DFT results

formula  space group  case  method  remark  result
Ag₉Cu₃Sn₄  Pm, #6  neutral hydrogen in an interstitial position (Hᵢ), relative to the pure elements, supercell of 32 atoms  HSE06 hybrid DFT  doubtful: it includes the strain energy of another functional's geometry  formation energy 0.85 eV
Ru  R-3m, #166  -  optB86b-vdW  -  density of states within about 0.2 eV of the Fermi level 0.890 states/eV per atom; mean Fermi velocity 5.360 10⁵ m/s
MgZn6O7  R3m  neutral Zn vacancy (site 1 of 6), 42-atom cell  r2SCAN meta-GGA  -  net spin moment of the cell 1.966 μB; largest spin moment on one atom 0.363 μB
Br₃CsNi (11-20) surface  P6₃/mmc, #194  14.8 Å thick  HISS  -  electron affinity 3.26 eV
CuGa₂Te₄  P-42m, #111  -  DFT (PBEsol)  -  volume 28.3 Å³ per atom
Ga₃RhSc₄ (110) surface  P4/mmm, #123  9.3 Å thick  DFT (PBEsol)  -  work function 3.88 eV
Cu₃Ta  P4/mmm, #123  nickel-for-copper substitution (NiCu) (13-fold site), 1 of 24 replaced  r2SCAN meta-GGA  -  lattice constant a 2.834 Å; lattice constant c 6.512 Å; mean distance from the doped site to its 13 nearest neighbours 2.674 Å; change in volume per atom -0.328 %
C₃Ge₄Si₅  P3m1, #156  neutral missing carbon atom (VC) (site 2 of 3), simulation box of 36 atoms  r2SCAN meta-GGA  -  largest shift of a host atom 0.339 Å
Ba₂O₆PrSb (10-10) surface  R-3, #148  3.5 Å thick  DFT (PBEsol)  -  ionization energy 3.33 eV
BaPtSr  P3m1, #156  neutral missing barium atom (VBa), relative to the pure elements, supercell of 27 atoms  HSE06 hybrid DFT  doubtful: it includes the strain energy of another functional's geometry  formation energy 2.50 eV
AlCoRu  F-43m, #216  neutral aluminum-on-ruthenium antisite defect (AlRu), relative to the pure elements, supercell of 24 atoms  PET-OMat-S (machine-learned potential)  -  formation energy -0.16 eV
Heusler AlCo₂Ti  Fm-3m, #225  tantalum-for-cobalt substitution (TaCo), x_Ta = 25%  DFT (PBEsol)  -  mean distance from the doped site to its 8 nearest neighbours 2.740 Å; change in volume per atom 10.78 %
AlGa₃Pt₂Sc₂  Cm, #8  -  HSE06 hybrid DFT  -  calculated band gap 0.00 eV
Al₈Ir₂V (001) surface  Immm, #71  11.1 Å thick  r2SCAN meta-GGA  -  mean distance to the nearest neighbour 2.529 Å; distance between the film's outermost nuclei 9.567 Å; shortest distance between two atoms 2.456 Å
HfO₄Sn  Cmmm, #65  -  r²SCAN+D3(BJ)  -  calculated widest gap near the Fermi level 3.097 eV; calculated gap between filled and empty levels 3.097 eV
Al₃PdRh₂Zr₃  P-62m, #189  -  DFT (PBEsol)  -  bulk modulus 156 GPa